1. zinc-blende InP, Rh-for-In substitution, net spin 1 μB at charge +1 and 2 μB at charge 0: HISS (remark: the spin is unsure; this method missed its lab check) (+/0) donor level above the valence band 0.49 eV, (+/0) donor level below the conduction band 1.24 eV
2. single MoS2 sheet, one impact of a neutral 25 eV F atom, incident along the normal, aimed at a point 0.1 Å from the highest Mo atom, on a line that passes 1.77 Å from S at the top and 1.80 Å from S at the top, slab at 0 K, depths below the host's highest atom, negative above it: r2SCAN molecular dynamics (remark: one trajectory, not a mean) projectile kinetic energy at 0.6 fs 25.47 eV, projectile kinetic energy at 4.5 fs 25.56 eV, projectile kinetic energy at 8.4 fs 25.29 eV, projectile kinetic energy at 12.4 fs 23.30 eV, projectile kinetic energy at 16.6 fs 19.04 eV, projectile kinetic energy at 22.2 fs 1.25 eV
3. a free-standing (111) film of 6 cation layers cut from cubic (fluorite, Fm-3m) CeO2, 1×2 cell, bare, doped with 2 La for Ce and 1 O vacancy per 102 Å² cell, dopants in the second cation layer: LDA on r2SCAN+rVV10 geometries (remark: the same calculation in r2SCAN+rVV10 missed its lab check) segregation energy, E(La at site) − E(La at slab centre) -0.215 eV per La
4. β-Si3N4(0001) surface with 6.0 NH2/nm² and 6.0 NH/nm², reaction N-AlEt2* + NH3 + NH3 → N-AlEt(NH2)* + C2H6 + NH3 (co-reactant's ligand exchange; following N-H* + AlEt3 → N-AlEt2* + C2H6; the grafted Al is bonded to one N and two NH2 of the surface), 1.50 nm² cell: r2SCAN+rVV10 ΔZPE (separated reactants → transition state) 0.07 eV, zero-point vibrational energy (ZPVE) correction to the energy of reaction, from separated reactants to separated products 0.08 eV
5. H-covered diamond(111), neutral P atom on C's site, 0.88 nm² cell: HSE06-D3(BJ)//r2SCAN+rVV10 (remark: a carrier lies partly on the slab's underside; its k-points omit Γ, so the gap may be too wide) calculated E_g of the slab with P in the top atomic layer 2.33 eV, E_HOMO − E_vac of the slab with P in the top atomic layer -3.32 eV, LUMO level of the slab with P in atomic layer 1 (vacuum level = 0) -0.98 eV, calculated gap of the thin slab with its surface states (with P in the top atomic layer, without that site's H) 3.46 eV, highest occupied level of the slab (with P in the top atomic layer, without that site's H, relative to vacuum) -4.39 eV, lowest unoccupied level of the slab (with P in the top atomic layer, without that site's H, relative to vacuum) -0.92 eV
6. SiCHCH2(ads) → CH2CH(ads) + Si(ads) on Al/Cu-terminated η2-CuAl(001) in the b < c < a axis setting: optB88-vdW//rev-vdW-DF2 (remark: not checked against measurements) ΔE_rxn (species adsorbed separately) -0.34 eV
7. rhombohedral Bi2Te3 (R-3m), interstitial Ni: G0W0 from r2SCAN + r2SCAN+rVV10 relaxation energies (remark: a lower state may be missing; spin-orbit coupling matters here, and is left out; less sure for a partly filled d or f shell; a charge may not be stable; not converged with the cell's size; not checked against measurements) (+/0) donor level above the valence band 0.50 eV
8. beta-Ga2O3 (C2/m), Zn-for-Ga substitution next to a Ga interstitial, charge +2, on the Ga site with 4 O at 1.84 to 1.87 Å, atom: Ga with 4 O at 1.81 to 1.94 Å, part of the defect: r2SCAN ΔSCF (remark: such values missed their lab check, which had only other elements) ΔE_B(Ga 2p) relative to the perfect-crystal Ga site average 1.17 eV, initial-state term of ΔE_B(Ga 2p) (reference: mean over Ga sites in the perfect lattice) 1.27 eV, final-state contribution to the Ga 2p core-level shift relative to the average over Ga sites in the perfect crystal -0.10 eV
9. interstitial fluorine impurity just beneath the (110) face of copper, 1.8 F atoms/nm², most stable site 2.15 to 4.3 Å deep: BEEF-vdW on rescaled rev-vdW-DF2 geometries (remark: the same calculation in rev-vdW-DF2 missed its lab check on pure metals; a whole plane shifted sideways, so it may depend on the slab's size; metastable, as a structure with a displaced host atom lies lower; reference state: has an imaginary mode, so a lower structure may lie near) energy difference ΔE with respect to F at the surface adsorption site 2.99 eV
10. zinc-blende GaAs, antisite Ga on the As sublattice next to a Mg-for-Ga substitution, charge -1, atom: Ga with 3 Ga at 2.38 Å and 1 Mg at 2.93 Å, part of the defect: PBEsol ΔSCF on r2SCAN geometries (remark: such values missed their lab check, which had only other elements; one k-point can split like atoms by about 0.3 eV; less sure, as charge may have moved towards the hole) binding-energy shift of the Ga 2p photoemission peak from its position in the defect-free material -0.97 eV
11. reaction Al(CH3CH(CH2)CH3)2(hfac)* → Al(CH3CH(CH2)CH3)(hfac)* + CH3CH(CH2)CH3* on Al/Cu-terminated θ-CuAl2(101), hfac: hexafluoroacetylacetonate: RPBE//rev-vdW-DF2 (remark: the barrier may be far too high, as the top wasn't joined to the reactant; no saddle, as the path falls straight to the products; further bonds break past the saddle) peak energy of the proposed reaction pathway with respect to the gaseous reactant 0.78 eV
12. C11b WSi2 with Ag substituted on W sites at the (112)[1-10] symmetric tilt grain boundary, one solute atom per 0.82 nm²: r2SCAN meta-GGA (remark: not checked against measurements) solute-induced change in the work of separation per solute atom in the Rice-Wang model, lowest-energy site on either fracture surface (negative = embrittling) -2.21 eV, ΔW_sep per unit area with the solute on its preferred fracture surface, at the most stable site -0.43 J/m^2, surface binding energy of the solute with respect to a substitutional site in bulk WSi2, most stable site on either fracture surface, negative for binding -3.20 eV
13. a-In-Ga-O (cation ratio In:Ga = 1:1), 17 O atoms (those within 4 Å of the defect) at an O vacancy holding two H (charge 0; as two H on metals; the missing O was bonded to 3 In and 1 Ga; nearest metals In at 1.9 Å, In at 2.1 Å, Ga at 2.4 Å, In at 2.5 Å and In at 3.9 Å): r2SCAN meta-GGA (remark: not checked against measurements; a learned potential made the glass) average initial-state O 1s BE shift vs. the same atoms in the defect-free cell 0.03 eV
14. gaseous POBr, name: bromooxophosphorus: binary-encounter-Bethe (BEB) theory on G0W0 levels//ωB97X-D3(BJ) (remark: not checked against measurements) electron-impact TICS at 12 eV 0.241 Å², electron-impact TICS at 15 eV 1.31 Å², electron-impact TICS at 20 eV 3.36 Å², electron-impact TICS at 30 eV 6.10 Å², electron-impact TICS at 50 eV 8.25 Å², electron-impact TICS at 70 eV 8.64 Å²
15. (100) germanium substrate, originally bare with buckled dimers in a p(2×2) pattern, that has taken up 4.7 × 10¹⁴ Br atoms cm⁻², recoil ejection of Br from the surface, kick along the outward normal to the Br atom, which has 1 Br-Ge bond to the surface and is outermost, 1.28 nm² cell at 0 K: r2SCAN meta-GGA (remark: Bader's method divides the host's own bonds unreliably) average net atomic charge (Bader) per Ge atom bonded to it before the recoil is applied 0.39 e
16. amorphous HfO2 with 6.7 F/nm², ligand transfer F* + AlCl3 → Cl* + AlFCl2, which hands Cl to a top Hf atom (originally bonded to 5 F and 1 O), 1.19 nm² cell: r2SCAN+rVV10 (remark: this method missed its lab check on barriers; a higher saddle may lie on the way; one patch of a glass that a learned potential made; the barrier may be largely the molecule's release from another site; the saddle may be that of another motion; the surface is metastable, as it has a lower form) reaction barrier with respect to the adsorbed reactant 0.46 eV, transition state energy with respect to the separated reactants -1.77 eV, backward barrier from the adsorbed product state 0.35 eV, overall energy barrier, desorption included (largest energy rise from any state to any later state) 2.25 eV
17. entrance-channel complex of the gas-phase Nb(CH3)3Cl2 + N2H4 → Nb(NH2NH)(CH3)3Cl + HCl protolysis, singlet: PW6B95-D3(BJ)//ωB97X-D3(BJ) (remark: not checked against measurements) ΔH_298 with respect to the isolated reactants -60.3 kJ/mol
18. diffusion of the pair of substitutional Cl and a vacancy on Si sites along the coincidence interface of Si-terminated NiSi2(111) with Ti-terminated TiN(111), matched at 7:12 surface cells, rotated by 10.9°, TiN strained by -2.8% and -2.8%: DFT (PBEsol) (remark: the same calculation in r2SCAN missed its lab check; an idealized interface) energy change on moving the defect from bulk NiSi2 to the boundary (negative if energetically favourable) -0.89 eV
19. otherwise H-covered Si(001)-2×1, with its top layer of Ge, reaction B(C2H5)2* → BH(C2H5)* + C2H4(g) (β-hydride elimination; the group's β H atom goes to the B atom that bore the alkyl) at the two atoms of one dimer (Ge-B(C2H5)2 and Ge-H), 2.36 nm² cell: rev-vdW-DF2//r2SCAN+rVV10 (remark: not checked against measurements) reaction energy to the separated products 1.60 eV
20. monoclinic ZrO2, Al-for-Zr substitution next to a C-for-O substitution, charge +2, at a 3-fold site of O, C1 symmetry: RPBE at r2SCAN's lattice average distance between the defect C atom and 2 neighboring O atoms 1.369 Å, average distance between the defect Al atom and 3 neighboring O atoms 1.872 Å
21. O migration along the fcc Ir Σ11 (113)[1-10] symmetric tilt GB: DFT (PBEsol) (remark: the same calculation in r2SCAN missed its lab check) interstitial O migration energy along [1-10] 1.09 eV, interstitial O migration energy along [33-2] 1.86 eV
22. unmodified platinum (111), ordered monolayer of the phosphonic acid C4H11O3P (R-PO(OH)2 → RPO3H* + ½ H2, R = butyl), 5 molecules per nm², 1 per cell: r2SCAN+rVV10 on rev-vdW-DF2 geometries (remark: not checked against measurements) work function of the unfunctionalized surface 5.84 eV
23. wurtzite ZnS with Mg on 50% of the cation sites, stress-free, one quasi-random Zn24Mg24S48 cell: DFT (PBEsol) (remark: not checked against measurements) electromechanical coupling factor kt² 2.4 %
24. bare Pd(111), surface Pd atom (bonded to 9 Pd, and to Cl of the adsorbate; 0.1 Å above the adsorbate-free surface's top heavy atom; one of 3 alike) beside intact adsorbed HfCl4, coverage 0.95 per nm²: r2SCAN ΔSCF on r2SCAN+rVV10 geometries (remark: its lab check passed, but had no case like this) Pd 3d5/2 core-level binding energy relative to E_F (calibrated against one experimental peak) 335.14 eV, Pd 3d5/2 core-level shift with respect to the substrate line 0.06 eV, Pd 3d5/2 initial-state shift vs. the substrate line -0.06 eV, core-hole screening contribution to the Pd 3d5/2 BE shift relative to the substrate signal 0.12 eV